Calculated properties

r2SCAN meta-GGA predicts that Ag substituting for Ge in chalcopyrite CdGeAs2 [I-42d] (1 in 8) has a substitution energy of 2.03 eV.

DFT (PBEsol) gives a Ga_Sn center (site 4 of 5) in Sn7Ge2Si7 [P2] (substitution level 1/14) a substitution energy of 0.01 eV.

rVV10 predicts that a Tl_Ga center in Mg6ZnGa [I4/mmm] (substitution level 1/5) (remark: doubtful: it includes the strain energy of another functional's geometry) has a substitution energy of 0.51 eV.

PBEsol+D3(BJ) gives Bi substituting for Te (site 1 of 2) in Al2Te2BrI [Cm] (1 in 12) (remark: doubtful: it includes the strain energy of another functional's geometry) a substitution energy of 1.88 eV.

r2SCAN meta-GGA gives a Sb_Si center (next to 4 Ni, 2 Rh and 4 Si) in RhNiSi2 [P4mm] (substitution level 1/16) a substitution energy of 1.40 eV.

r2SCAN meta-GGA predicts that a W_Ti center (site 1 of 2) in Ti2NbMo3N6 [R3] (substitution level 1/8) (remark: doubtful) has a substitution energy of 2.83 eV.

rVV10 predicts that a Ga_In center in L12 UIn3 (substitution level 1/24) (remark: doubtful: it includes the strain energy of another functional's geometry) has a substitution energy of -0.09 eV.

MACE-MPA-0 (machine-learned potential) gives a P_Ge center (site 4 of 4) in Sn5Ge7 [P2] (substitution level 1/14) a substitution energy of 0.04 eV.

HSE06 hybrid DFT predicts that a Mo_Si center in C40 CrSi2 [P6222] (substitution level 1/18) (remark: doubtful: it includes the strain energy of another functional's geometry) has a substitution energy of 3.31 eV.

PET-OMAD-S (machine-learned potential) gives an Au_Pd center (site 3 of 4) in Nb2PtPd9 [P4/mmm] (substitution level 1/18) a substitution energy of 0.69 eV.

r²SCAN+rVV10 predicts that Hf substituting for Nb in TaNbMo6 [P4/mmm] (1 in 4) has a substitution energy of 0.23 eV.

DFT-LDA gives a Cd_Sn center in Mn3SnGe2 [P6/mmm] (substitution level 1/6) (remark: doubtful: it includes the strain energy of another functional's geometry) a substitution energy of 1.81 eV.

HSE06 hybrid DFT gives a Ta_V center in Ca3V2O8 [C2/m] (substitution level 1/8) (remark: doubtful: the cell isn't fully relaxed) a substitution energy of -0.58 eV.

r2SCAN meta-GGA predicts that a Cd_Al center (site 3 of 3) in FeCo6Al5 [C2/m] (substitution level 1/15) has a substitution energy of 2.78 eV.

DFT-LDA gives a Sn_P center in CaAuP [P63/mmc] (substitution level 1/8) (remark: doubtful: it includes the strain energy of another functional's geometry) a substitution energy of 1.13 eV.

DFT (PBEsol) predicts that a Co_Pd center in Pd2In3 [P-3m1] (substitution level 1/12) has a substitution energy of 1.37 eV.

vdW-DF3-opt2 predicts that a Sn_Pb center in Pb2AlNbO6 [Fm-3m] (substitution level 1/8) (remark: doubtful: it includes the strain energy of another functional's geometry) has a substitution energy of 0.42 eV.

DFT (PBEsol) predicts that S substituting for N (site 2 of 4) in Y6ScGaN8 [R-3m] (1 in 24) has a substitution energy of 0.03 eV.

LAK predicts that a Ge_Te center in tetradymite-type Sb2SeTe2 (substitution level 1/14) (remark: doubtful: it includes the strain energy of another functional's geometry) has a substitution energy of 1.62 eV.

r2SCAN meta-GGA gives a Co_Mg center in MgVO3 [Cmcm] (substitution level 1/6) a substitution energy of 4.00 eV.

HSE06 hybrid DFT gives a P_Te center (site 2 of 7) in Ti2Mo2SeTe7 [P3m1] (substitution level 1/21) (remark: doubtful: it includes the strain energy of another functional's geometry) a substitution energy of 0.66 eV.

r²SCAN+rVV10 predicts that a Pt_Cu center in Au3Cu2 [I4/mmm] (substitution level 1/10) (remark: doubtful: it includes the strain energy of another functional's geometry) has a substitution energy of 0.10 eV.

DFT (PBEsol) predicts that a Ca_Mg center in B4 MgSe (substitution level 1/18) has a substitution energy of -0.89 eV.

HSE06 hybrid DFT gives a F_O center (next to 2 Nb) in NaBa3Nb2O9 [P-3m1] (substitution level 1/18) (remark: doubtful: a missing or small moment may come from starting with too little spin, or none) a substitution energy of -4.31 eV.